DFT results

aqueous [TeOF3(OH)2]⁻, octahedral, singlet by B3LYP-D4/C-PCM with no outer waters => shortest bond length from Te to F 1.959 Å, longest bond length from Te to F 1.978 Å, bond length from Te to oxo 1.831 Å, shortest bond length from Te to hydroxide 1.963 Å, longest bond length from Te to hydroxide 1.968 Å